Simulation summary

Ti3AuIn2 (P4/mmm), -3% biaxial strain in the (001) plane; r²SCAN; perpendicular strain ε⊥ along the (001) normal 3.472 %